Computed values

P21/c HfO2 with 6.25% of the cations replaced by Si, stress-free, one quasi-random Hf30Si2O64 cell by HSE06 (remark: not checked against measurements) => orientationally averaged ε_∞ 4.19